Relaxed structures from a DFT study of Cd on Ga's site in GaAs (F-43m)

They can include metastable forms and reference structures, such as a clean host or a free molecule. Learned potentials proposed many of the starting structures, and made any amorphous part.

A periodic cell (As128CdGa127, charge -1), relaxed in HSE06:
256
Lattice="-11.3671 11.3671 11.3671 11.3671 -11.3671 11.3671 11.3671 11.3671 -11.3671" pbc="T T T"
Ga 11.398 8.51 -8.51
Ga 8.509 11.398 -8.51
As 7.109 7.109 -7.109
As 12.791 7.079 -7.079
As 9.948 9.948 -7.117
As 7.078 12.791 -7.079
Ga 5.689 5.689 -5.689
Ga 11.372 5.669 -5.669
Ga 8.533 8.534 -5.693
Ga 5.668 11.372 -5.669
As 7.11 4.267 -4.267
As 12.789 4.251 -4.251
As 4.267 7.11 -4.267
As 9.948 7.106 -4.266
As 7.105 9.948 -4.265
As 4.251 12.79 -4.251
Ga 5.686 2.848 -2.848
Ga 11.367 2.835 -2.835
Ga 17.06 2.833 -2.833
Ga 2.847 5.686 -2.848
Ga 8.529 5.688 -2.845
Ga 14.211 5.679 -2.838
Ga 5.687 8.529 -2.845
Ga 11.369 8.526 -2.846
Ga 2.834 11.367 -2.835
Ga 8.525 11.369 -2.846
Ga 5.679 14.212 -2.838
Ga 2.832 17.06 -2.833
As 1.491 1.491 -1.491
As 7.1 1.421 -1.422
As 12.79 1.418 -1.417
As 18.483 1.419 -1.418
As 4.288 4.288 -1.425
As 9.945 4.262 -1.421
As 15.632 4.261 -1.419
As 1.421 7.1 -1.422
As 7.116 7.116 -1.423
As 12.787 7.105 -1.421
As 4.262 9.946 -1.421
As 9.949 9.95 -1.424
As 1.417 12.791 -1.418
As 7.104 12.788 -1.422
As 4.261 15.633 -1.419
As 1.418 18.484 -1.419
Cd -0.001 0.001 0
Ga 5.672 0 0
Ga 11.367 0 0
Ga 17.061 0 0
Ga 8.521 2.841 -0.003
Ga 14.212 2.841 0.002
Ga 2.857 2.858 -0.031
Ga 0 5.673 0
Ga 5.698 5.698 -0.005
Ga 11.367 5.684 0
Ga 2.841 8.521 -0.003
Ga 8.532 8.532 -0.001
Ga 0 11.367 0
Ga 5.683 11.367 0
Ga 2.841 14.213 0.002
Ga 0 17.062 0
As 7.1 -1.421 1.421
As 12.79 -1.418 1.417
As 18.483 -1.419 1.418
As 4.25 1.419 1.419
As 9.943 1.417 1.417
As 15.634 1.421 1.421
As 1.418 4.251 1.418
As 7.101 4.261 1.419
As 12.788 4.262 1.421
As -1.422 7.1 1.421
As 4.261 7.102 1.419
As 9.946 7.105 1.421
As 1.417 9.943 1.417
As 7.104 9.947 1.421
As -1.418 12.791 1.417
As 4.262 12.789 1.42
As 1.421 15.634 1.421
As -1.419 18.484 1.418
As 1.491 -1.491 1.491
As -1.492 1.492 1.492
Ga 5.686 -2.848 2.848
Ga 11.367 -2.835 2.835
Ga 17.06 -2.834 2.833
Ga 8.521 -0.002 2.841
Ga 14.212 0.002 2.841
Ga 5.674 2.834 2.833
Ga 11.366 2.835 2.835
Ga 17.047 2.848 2.848
Ga -2.848 5.687 2.848
Ga 2.833 5.674 2.833
Ga 8.522 5.679 2.838
Ga 14.204 5.688 2.844
Ga -0.003 8.522 2.841
Ga 5.679 8.523 2.837
Ga 11.364 8.526 2.846
Ga -2.835 11.367 2.835
Ga 2.835 11.367 2.835
Ga 8.525 11.365 2.846
Ga 0.002 14.213 2.841
Ga 5.687 14.205 2.844
Ga 2.848 17.048 2.847
Ga -2.833 17.06 2.833
Ga 2.857 -0.031 2.858
Ga -0.031 2.858 2.858
As 7.11 -4.267 4.267
As 12.789 -4.251 4.251
As 4.288 -1.424 4.289
As 9.945 -1.421 4.262
As 15.632 -1.419 4.261
As 1.418 1.419 4.251
As 7.101 1.419 4.261
As 12.788 1.421 4.262
As -1.425 4.289 4.289
As 4.258 4.258 4.258
As 9.944 4.251 4.251
As 15.623 4.267 4.267
As -4.268 7.111 4.267
As 1.419 7.102 4.261
As 7.1 7.1 4.257
As 12.786 7.106 4.265
As -1.421 9.946 4.262
As 4.251 9.944 4.251
As 9.945 9.946 4.267
As -4.251 12.79 4.251
As 1.42 12.789 4.262
As 7.105 12.786 4.265
As -1.419 15.632 4.261
As 4.267 15.624 4.267
Ga 5.689 -5.689 5.689
Ga 11.371 -5.669 5.669
Ga 2.848 -2.848 5.686
Ga 8.529 -2.845 5.687
Ga 14.211 -2.838 5.679
Ga -0.001 0 5.672
Ga 5.698 -0.005 5.698
Ga 11.367 0 5.683
Ga -2.849 2.848 5.686
Ga 2.833 2.834 5.674
Ga 8.522 2.838 5.679
Ga 14.204 2.845 5.688
Ga -5.69 5.689 5.689
Ga -0.005 5.699 5.698
Ga 5.678 5.678 5.678
Ga 11.362 5.669 5.669
Ga -2.845 8.529 5.688
Ga 2.837 8.523 5.679
Ga 8.519 8.52 5.681
Ga -5.669 11.372 5.669
Ga 0 11.367 5.683
Ga 5.668 11.362 5.669
Ga -2.838 14.212 5.679
Ga 2.844 14.205 5.687
As 7.109 -7.109 7.109
As 12.791 -7.079 7.079
As 4.267 -4.267 7.11
As 9.948 -4.265 7.106
As 1.421 -1.421 7.1
As 7.116 -1.423 7.116
As 12.787 -1.421 7.105
As -1.422 1.421 7.1
As 4.261 1.419 7.102
As 9.946 1.421 7.105
As -4.268 4.267 7.111
As 1.419 4.261 7.102
As 7.1 4.257 7.1
As 12.786 4.266 7.106
As -7.11 7.109 7.109
As -1.423 7.116 7.116
As 4.256 7.1 7.1
As 9.942 7.079 7.079
As -4.266 9.948 7.106
As 1.421 9.947 7.105
As 7.078 9.943 7.079
As -7.079 12.792 7.078
As -1.422 12.788 7.105
As 4.265 12.786 7.106
Ga 11.397 -8.51 8.509
Ga 8.534 -5.693 8.534
Ga 5.687 -2.844 8.529
Ga 11.369 -2.846 8.526
Ga 2.841 -0.002 8.521
Ga 8.532 0 8.532
Ga -0.003 2.841 8.521
Ga 5.679 2.838 8.522
Ga 11.365 2.846 8.526
Ga -2.845 5.688 8.529
Ga 2.838 5.68 8.523
Ga 8.519 5.68 8.519
Ga -5.693 8.534 8.534
Ga -0.001 8.532 8.532
Ga 5.68 8.519 8.519
Ga 11.336 8.51 8.51
Ga 8.509 11.337 8.51
Ga -8.51 11.398 8.51
Ga -2.846 11.369 8.526
Ga 2.845 11.365 8.526
As 9.948 -7.117 9.949
As 7.105 -4.265 9.948
As 4.262 -1.421 9.946
As 9.949 -1.424 9.95
As 1.417 1.417 9.943
As 7.105 1.421 9.946
As -1.421 4.262 9.946
As 4.251 4.251 9.944
As 9.946 4.267 9.946
As -4.266 7.106 9.948
As 1.421 7.105 9.946
As 7.079 7.079 9.942
As -7.117 9.949 9.948
As -1.424 9.95 9.949
As 4.267 9.946 9.946
As 9.875 9.876 9.876
Ga 8.509 8.51 11.336
Ga 8.509 -8.509 11.398
Ga 5.668 -5.669 11.372
Ga 2.834 -2.835 11.367
Ga 8.526 -2.846 11.369
Ga 0 0 11.367
Ga 5.683 0 11.367
Ga -2.835 2.835 11.367
Ga 2.834 2.835 11.367
Ga 8.526 2.846 11.365
Ga -5.669 5.669 11.372
Ga 0 5.684 11.367
Ga 5.669 5.669 11.362
Ga -8.51 8.51 11.398
Ga -2.846 8.526 11.369
Ga 2.845 8.526 11.365
As 7.078 -7.078 12.792
As 4.251 -4.251 12.79
As 1.417 -1.417 12.791
As 7.104 -1.421 12.788
As -1.418 1.418 12.791
As 4.262 1.421 12.788
As -4.251 4.251 12.79
As 1.42 4.262 12.788
As 7.106 4.265 12.786
As -7.079 7.079 12.791
As -1.422 7.105 12.788
As 4.265 7.106 12.786
Ga 5.679 -2.838 14.211
Ga 2.841 0.002 14.213
Ga 0.002 2.841 14.213
Ga 5.687 2.845 14.205
Ga -2.838 5.68 14.211
Ga 2.844 5.688 14.205
As 4.261 -1.419 15.632
As 1.421 1.421 15.634
As -1.419 4.261 15.632
As 4.267 4.267 15.624
Ga 2.847 2.848 17.048
Ga 2.833 -2.833 17.06
Ga -0.001 0 17.062
Ga -2.834 2.834 17.06
As 1.418 -1.418 18.484
As -1.419 1.419 18.483

A periodic cell (As128CdGa127, charge -1), relaxed in DD-r2SCAN (8.6% exact exchange):
256
Lattice="-11.3151 11.3151 11.3151 11.3151 -11.3151 11.3151 11.3151 11.3151 -11.3151" pbc="T T T"
Ga 11.345 8.471 -8.47
Ga 8.47 11.346 -8.47
As 7.076 7.076 -7.076
As 9.903 9.903 -7.084
As 12.732 7.046 -7.046
As 7.045 12.733 -7.045
Ga 5.662 5.663 -5.663
Ga 8.494 8.495 -5.667
Ga 11.319 5.643 -5.642
Ga 5.642 11.32 -5.642
As 7.077 4.248 -4.247
As 12.731 4.231 -4.231
As 4.247 7.078 -4.247
As 9.902 7.073 -4.245
As 7.073 9.902 -4.245
As 4.231 12.731 -4.231
Ga 5.66 2.835 -2.834
Ga 11.315 2.822 -2.821
Ga 16.981 2.82 -2.82
Ga 2.834 5.66 -2.834
Ga 8.49 5.662 -2.831
Ga 14.146 5.653 -2.824
Ga 5.661 8.49 -2.831
Ga 11.317 8.487 -2.832
Ga 2.821 11.315 -2.821
Ga 8.486 11.317 -2.832
Ga 5.653 14.147 -2.824
Ga 2.82 16.982 -2.82
As 1.485 1.486 -1.485
As 7.067 1.415 -1.414
As 12.732 1.411 -1.411
As 18.398 1.412 -1.411
As 9.899 4.243 -1.414
As 15.56 4.242 -1.412
As 4.269 4.269 -1.417
As 1.414 7.068 -1.414
As 7.083 7.084 -1.416
As 12.729 7.072 -1.415
As 4.242 9.9 -1.414
As 9.903 9.904 -1.417
As 1.41 12.732 -1.411
As 7.072 12.729 -1.415
As 4.241 15.561 -1.412
As 1.411 18.399 -1.411
Cd -0.001 0.001 0.001
Ga 5.646 0 0
Ga 11.314 0 0
Ga 16.983 0 0
Ga 2.844 2.845 -0.03
Ga 8.482 2.828 -0.002
Ga 14.147 2.828 0.003
Ga -0.001 5.646 0
Ga 5.672 5.672 -0.004
Ga 11.314 5.658 0
Ga 2.828 8.482 -0.002
Ga 8.493 8.493 0
Ga -0.001 11.315 0
Ga 5.657 11.315 0
Ga 2.828 14.148 0.003
Ga -0.001 16.984 0
As 7.067 -1.415 1.415
As 12.732 -1.411 1.411
As 18.398 -1.412 1.412
As 4.23 1.412 1.412
As 9.897 1.411 1.411
As 15.562 1.415 1.415
As 1.411 4.231 1.412
As 7.069 4.242 1.413
As 12.729 4.243 1.415
As -1.415 7.068 1.415
As 4.241 7.069 1.413
As 9.9 7.072 1.415
As 1.41 9.898 1.411
As 7.072 9.901 1.415
As -1.412 12.732 1.411
As 4.242 12.73 1.414
As 1.414 15.563 1.415
As -1.413 18.399 1.412
As 1.485 -1.486 1.486
As -1.487 1.487 1.487
Ga 5.66 -2.835 2.835
Ga 11.315 -2.822 2.822
Ga 16.981 -2.82 2.821
Ga 2.844 -0.03 2.845
Ga 8.482 -0.002 2.829
Ga 14.147 0.002 2.829
Ga -0.031 2.845 2.845
Ga 5.647 2.82 2.821
Ga 11.314 2.822 2.822
Ga 16.969 2.835 2.835
Ga 2.82 5.648 2.821
Ga -2.835 5.66 2.835
Ga 8.483 5.653 2.825
Ga 14.139 5.662 2.832
Ga -0.003 8.482 2.829
Ga 5.653 8.484 2.825
Ga 11.312 8.487 2.833
Ga -2.822 11.315 2.822
Ga 2.821 11.315 2.822
Ga 8.486 11.313 2.833
Ga 0.002 14.148 2.829
Ga 5.661 14.14 2.832
Ga -2.821 16.982 2.821
Ga 2.834 16.97 2.835
As 7.077 -4.248 4.248
As 12.731 -4.231 4.232
As 9.899 -1.414 4.243
As 15.56 -1.413 4.242
As 1.411 1.412 4.231
As 7.069 1.413 4.242
As 12.729 1.414 4.243
As 4.238 4.239 4.239
As 9.898 4.231 4.232
As 15.552 4.248 4.248
As -4.248 7.078 4.248
As 1.412 7.069 4.242
As 7.067 7.068 4.238
As 12.727 7.073 4.246
As -1.415 9.9 4.243
As 4.231 9.899 4.232
As 9.9 9.9 4.248
As -4.232 12.731 4.232
As 1.413 12.73 4.243
As 7.073 12.728 4.246
As -1.413 15.561 4.242
As 4.247 15.552 4.248
As 4.269 -1.418 4.27
As -1.419 4.269 4.27
Ga 11.319 -5.643 5.643
Ga -0.001 0 5.647
Ga 2.82 2.82 5.648
Ga 11.31 5.643 5.643
Ga -5.643 11.32 5.643
Ga 5.642 11.31 5.643
Ga 5.662 -5.663 5.663
Ga 2.834 -2.835 5.661
Ga 8.49 -2.831 5.662
Ga 14.146 -2.825 5.654
Ga 5.672 -0.005 5.673
Ga 11.314 0 5.658
Ga -2.835 2.835 5.661
Ga 8.483 2.825 5.654
Ga 14.139 2.831 5.662
Ga -5.664 5.663 5.663
Ga -0.005 5.673 5.673
Ga 5.651 5.652 5.652
Ga -2.832 8.49 5.662
Ga 2.824 8.484 5.654
Ga 8.48 8.48 5.655
Ga -0.001 11.315 5.658
Ga -2.825 14.147 5.654
Ga 2.831 14.14 5.662
As 12.732 -7.046 7.046
As 9.897 7.046 7.046
As 7.045 9.897 7.046
As -7.047 12.733 7.046
As 7.076 -7.076 7.077
As 4.247 -4.248 7.078
As 9.902 -4.246 7.074
As 1.414 -1.415 7.068
As 7.083 -1.416 7.084
As 12.729 -1.415 7.073
As -1.415 1.415 7.068
As 4.241 1.413 7.07
As 9.9 1.415 7.073
As -4.248 4.248 7.078
As 1.412 4.242 7.07
As 7.067 4.237 7.068
As 12.727 4.246 7.074
As -7.077 7.076 7.077
As -1.417 7.084 7.084
As 4.237 7.068 7.068
As -4.247 9.902 7.074
As 1.414 9.901 7.073
As -1.416 12.729 7.073
As 4.245 12.728 7.074
Ga 11.345 -8.47 8.471
Ga 8.494 -5.667 8.495
Ga 5.661 -2.831 8.491
Ga 11.317 -2.833 8.487
Ga 2.828 -0.002 8.483
Ga 8.493 0 8.494
Ga -0.003 2.828 8.483
Ga 5.653 2.825 8.484
Ga 11.312 2.833 8.487
Ga -2.832 5.662 8.491
Ga 2.824 5.653 8.484
Ga 8.48 5.655 8.481
Ga -5.668 8.495 8.495
Ga -0.001 8.493 8.494
Ga 5.654 8.48 8.481
Ga 11.284 8.471 8.471
Ga -8.471 11.346 8.471
Ga -2.833 11.317 8.487
Ga 2.832 11.313 8.487
Ga 8.47 11.285 8.471
As 9.829 9.829 9.83
As 9.902 -7.084 9.904
As 7.073 -4.246 9.903
As 4.242 -1.414 9.9
As 9.903 -1.417 9.904
As 1.41 1.411 9.898
As 7.072 1.415 9.901
As -1.415 4.243 9.901
As 4.231 4.231 9.899
As 9.9 4.247 9.901
As 7.045 7.046 9.898
As -4.247 7.073 9.903
As 1.414 7.072 9.901
As -7.085 9.903 9.904
As -1.418 9.904 9.904
As 4.247 9.9 9.901
Ga 8.47 -8.47 11.346
Ga 5.642 -5.643 11.32
Ga 2.821 -2.822 11.316
Ga 8.486 -2.833 11.318
Ga -0.001 0 11.315
Ga 5.657 0 11.315
Ga -2.822 2.822 11.316
Ga 2.821 2.822 11.315
Ga 8.486 2.833 11.313
Ga -5.643 5.643 11.32
Ga 5.642 5.643 11.311
Ga -0.001 5.658 11.315
Ga -8.471 8.471 11.346
Ga -2.833 8.487 11.318
Ga 2.832 8.487 11.313
Ga 8.47 8.471 11.285
As 7.045 -7.046 12.733
As 4.231 -4.231 12.732
As 1.41 -1.411 12.733
As 7.072 -1.415 12.73
As -1.412 1.411 12.733
As 4.242 1.414 12.73
As -4.232 4.231 12.732
As 1.413 4.243 12.73
As 7.073 4.246 12.728
As -7.047 7.046 12.733
As -1.416 7.072 12.73
As 4.245 7.073 12.728
Ga 5.653 -2.825 14.147
Ga 2.828 0.002 14.148
Ga 0.002 2.828 14.148
Ga 5.661 2.831 14.14
Ga -2.825 5.653 14.147
Ga 2.831 5.662 14.14
As 4.241 -1.413 15.561
As 1.414 1.415 15.563
As -1.413 4.242 15.561
As 4.247 4.248 15.553
Ga 2.82 -2.82 16.982
Ga -0.001 0 16.984
Ga -2.821 2.82 16.982
Ga 2.834 2.835 16.97
As 1.411 -1.412 18.4
As -1.413 1.412 18.4

A periodic cell (As128CdGa127, charge -1), relaxed in r2SCAN:
256
Lattice="-11.3357 11.3357 11.3357 11.3357 -11.3357 11.3357 11.3357 11.3357 -11.3357" pbc="T T T"
Ga 11.366 8.486 -8.485
Ga 8.485 11.367 -8.485
As 7.089 7.089 -7.089
As 12.756 7.059 -7.058
As 9.921 9.921 -7.097
As 7.058 12.756 -7.058
Ga 5.673 5.673 -5.673
Ga 11.34 5.653 -5.652
Ga 8.51 8.51 -5.677
Ga 5.652 11.341 -5.652
As 7.09 4.255 -4.255
As 4.255 7.091 -4.255
As 9.92 7.086 -4.253
As 7.086 9.92 -4.253
As 12.754 4.239 -4.239
As 4.238 12.755 -4.239
Ga 5.67 2.84 -2.84
Ga 11.336 2.827 -2.826
Ga 17.012 2.825 -2.825
Ga 2.839 5.671 -2.84
Ga 8.505 5.672 -2.836
Ga 14.172 5.664 -2.829
Ga 5.671 8.506 -2.836
Ga 11.337 8.502 -2.838
Ga 2.826 11.336 -2.826
Ga 8.502 11.338 -2.838
Ga 5.663 14.172 -2.829
Ga 2.825 17.013 -2.825
As 1.487 1.488 -1.488
As 7.08 1.417 -1.417
As 12.755 1.413 -1.413
As 18.432 1.414 -1.414
As 15.589 4.25 -1.415
As 4.276 4.277 -1.42
As 9.918 4.251 -1.416
As 1.417 7.08 -1.417
As 7.096 7.097 -1.418
As 12.752 7.085 -1.417
As 4.25 9.918 -1.416
As 9.922 9.922 -1.42
As 1.413 12.756 -1.413
As 7.084 12.752 -1.417
As 4.249 15.589 -1.415
As 1.414 18.433 -1.414
Cd -0.001 0.001 0.001
Ga 5.656 0 0
Ga 11.335 0 0
Ga 17.014 0 0
Ga 8.497 2.833 -0.002
Ga 14.173 2.833 0.003
Ga 2.849 2.85 -0.031
Ga -0.001 5.657 0
Ga 5.682 5.683 -0.005
Ga 11.335 5.668 0
Ga 2.833 8.498 -0.002
Ga 8.508 8.509 0
Ga -0.001 11.336 0
Ga 5.667 11.336 0
Ga 2.833 14.174 0.003
Ga -0.001 17.015 0
As 7.08 -1.417 1.418
As 12.755 -1.413 1.414
As 18.432 -1.414 1.415
As 4.238 1.414 1.415
As 9.915 1.413 1.414
As 15.59 1.417 1.418
As 1.414 4.238 1.415
As 7.081 4.249 1.416
As 12.753 4.251 1.417
As -1.418 7.08 1.418
As 4.249 7.082 1.416
As 9.918 7.085 1.418
As 1.413 9.916 1.414
As 7.085 9.919 1.418
As -1.414 12.756 1.414
As 4.25 12.753 1.417
As 1.417 15.591 1.418
As -1.415 18.433 1.415
As 1.487 -1.488 1.488
As -1.489 1.489 1.489
Ga 5.67 -2.84 2.84
Ga 11.336 -2.827 2.827
Ga 17.012 -2.825 2.826
Ga 8.497 -0.002 2.834
Ga 14.173 0.002 2.834
Ga 5.658 2.825 2.826
Ga 11.335 2.827 2.827
Ga 17 2.84 2.84
Ga -2.841 5.671 2.84
Ga 2.825 5.658 2.826
Ga 8.498 5.664 2.83
Ga 14.165 5.672 2.837
Ga -0.003 8.498 2.834
Ga 5.663 8.499 2.83
Ga 11.333 8.502 2.838
Ga -2.827 11.336 2.827
Ga 2.826 11.335 2.827
Ga 8.502 11.333 2.838
Ga 0.002 14.174 2.834
Ga 5.671 14.166 2.837
Ga -2.826 17.013 2.826
Ga 2.839 17.001 2.84
Ga 2.849 -0.031 2.85
Ga -0.032 2.85 2.851
As 12.754 -4.239 4.239
As 15.589 -1.415 4.25
As 1.414 1.414 4.239
As 7.081 1.415 4.25
As 4.246 4.246 4.247
As 9.916 4.239 4.239
As 1.415 7.082 4.25
As 7.08 7.08 4.245
As 4.238 9.917 4.239
As -4.24 12.755 4.239
As -1.416 15.589 4.25
As 7.09 -4.255 4.256
As 4.276 -1.42 4.277
As 9.918 -1.417 4.251
As 12.753 1.417 4.251
As -1.421 4.277 4.278
As 15.58 4.255 4.256
As -4.256 7.091 4.256
As 12.75 7.086 4.254
As -1.417 9.918 4.251
As 9.918 9.918 4.256
As 1.416 12.753 4.251
As 7.086 12.751 4.254
As 4.255 15.581 4.256
Ga 5.673 -5.673 5.674
Ga 11.34 -5.653 5.653
Ga 2.839 -2.84 5.671
Ga 8.505 -2.837 5.672
Ga 14.172 -2.83 5.664
Ga -0.001 0 5.657
Ga 5.682 -0.005 5.683
Ga 11.335 0 5.668
Ga -2.841 2.84 5.671
Ga 2.825 2.825 5.659
Ga 8.498 2.83 5.664
Ga 14.165 2.837 5.672
Ga -5.674 5.673 5.674
Ga -0.006 5.683 5.683
Ga 5.662 5.662 5.663
Ga 11.33 5.653 5.653
Ga -2.837 8.506 5.672
Ga 2.829 8.499 5.664
Ga 8.495 8.496 5.665
Ga -5.653 11.341 5.653
Ga -0.001 11.336 5.668
Ga 5.652 11.331 5.653
Ga -2.83 14.172 5.664
Ga 2.836 14.166 5.672
As 7.089 -7.089 7.09
As 12.756 -7.059 7.059
As 4.255 -4.255 7.091
As 9.92 -4.254 7.087
As 1.417 -1.417 7.081
As 7.096 -1.419 7.097
As 12.752 -1.417 7.086
As -1.418 1.417 7.081
As 4.249 1.415 7.082
As 9.918 1.418 7.086
As 1.415 4.249 7.082
As 7.08 4.245 7.081
As -4.256 4.255 7.091
As 12.75 4.254 7.087
As -7.09 7.089 7.09
As -1.42 7.097 7.097
As 4.244 7.08 7.081
As 9.915 7.059 7.059
As -4.254 9.921 7.087
As 1.417 9.919 7.086
As 7.058 9.915 7.059
As -7.059 12.756 7.059
As -1.418 12.752 7.086
As 4.253 12.751 7.087
Ga 11.366 -8.486 8.486
Ga 8.51 -5.677 8.511
Ga 5.671 -2.837 8.506
Ga 11.337 -2.838 8.503
Ga 2.833 -0.002 8.498
Ga 8.508 0 8.509
Ga -0.003 2.833 8.498
Ga 5.663 2.83 8.499
Ga 11.333 2.838 8.503
Ga -2.837 5.672 8.506
Ga 2.829 5.664 8.499
Ga 8.495 5.665 8.496
Ga -5.678 8.51 8.511
Ga -0.001 8.509 8.509
Ga 5.664 8.496 8.496
Ga 11.304 8.486 8.486
Ga -2.839 11.338 8.503
Ga 2.837 11.333 8.503
Ga 8.485 11.305 8.486
Ga -8.486 11.367 8.486
As 9.847 9.848 9.848
As 9.921 -7.097 9.922
As 7.086 -4.254 9.921
As 4.25 -1.417 9.919
As 9.922 -1.42 9.923
As 1.413 1.413 9.916
As 7.085 1.418 9.919
As 4.238 4.239 9.917
As -1.417 4.251 9.919
As 9.918 4.255 9.919
As -4.254 7.086 9.921
As 1.417 7.085 9.919
As 7.058 7.059 9.916
As -7.098 9.921 9.922
As -1.421 9.922 9.923
As 4.255 9.918 9.919
Ga 5.652 -5.653 11.341
Ga 2.826 -2.827 11.337
Ga 8.502 -2.838 11.338
Ga -0.001 0 11.336
Ga 5.667 0 11.336
Ga -2.828 2.827 11.337
Ga 2.826 2.827 11.336
Ga 8.502 2.838 11.334
Ga -5.653 5.653 11.341
Ga -0.001 5.668 11.336
Ga 5.652 5.653 11.331
Ga -2.839 8.502 11.338
Ga 2.837 8.502 11.334
Ga 8.485 8.486 11.305
Ga 8.485 -8.485 11.367
Ga -8.486 8.486 11.367
As 7.058 -7.058 12.757
As 4.238 -4.239 12.755
As 1.413 -1.413 12.756
As 7.084 -1.417 12.753
As -1.414 1.413 12.756
As 4.25 1.417 12.754
As -4.24 4.239 12.755
As 1.416 4.251 12.754
As 7.086 4.254 12.751
As -7.059 7.059 12.757
As -1.418 7.085 12.753
As 4.253 7.086 12.751
Ga 5.663 -2.83 14.173
Ga 2.833 0.002 14.174
Ga 0.002 2.833 14.174
Ga 5.671 2.837 14.166
Ga -2.83 5.664 14.173
Ga 2.836 5.672 14.166
As 4.249 -1.415 15.59
As 1.417 1.417 15.591
As -1.416 4.249 15.59
As 4.255 4.255 15.581
Ga 2.825 -2.825 17.014
Ga -0.001 0 17.015
Ga -2.826 2.825 17.014
Ga 2.839 2.84 17.001
As 1.414 -1.414 18.434
As -1.415 1.414 18.433
